Simulation summary

formula & system & functional & remark & calculated mean energy of the second-lowest majority-spin Mo d level in the gap (above the valence band edge) [eV] & calculated bottom of the second-lowest majority-spin Mo d level in the gap (above the valence band edge) [eV] & calculated top of the second-lowest majority-spin Mo d level in the gap (above the valence band edge) [eV] & filling of the second-lowest majority-spin Mo d level in the gap [%] & share on Mo of the second-lowest majority-spin Mo d level in the gap [%] \\
\hline
Mo_Sn-doped Zn2SnO4 (P4122) at 6.25% Sn-site occupancy, 7.7×10²⁰ cm⁻³ & periodic dopants in charge state q = 0, undoped lattice parameters from r2SCAN, w/o SOC & TASK on r2SCAN geometries & not checked against measurements & 2.77 & 2.76 & 2.78 & 0.0 & 76 \\
Mo_Ge-doped rutile-type GeO2 (P42/mnm) at 4.17% Ge-site occupancy (1.5×10^21 cm^-3) & periodic dopants in charge state q = 0, undoped lattice parameters from r2SCAN, w/o SOC & LAK on r2SCAN geometries & not checked against measurements & 1.93 & 1.91 & 1.96 & 100 & 70 \\